With r2SCAN+U, we obtain for Cr2 O8 Sb1 Zr1 [Cmmm, No. 65] a volume-specific absorption cross-section σ_abs/V of a small sphere in H₂O (400–700 nm) of 1.1 μm²/μm³ and a volume-specific absorption cross-section σ_abs/V of a small sphere in H₂O (700–1350 nm) of 4.2 μm²/μm³.
With r²SCAN, we obtain for the La-Y-In compound LaY₂In₆ [P6/mmm, No. 191] an avg. Bader vol. (La) of 24.5 Å^3, an avg. Bader vol. (Y) of 19.1 Å^3 and an avg. Bader vol. (In) of 28.8 Å^3.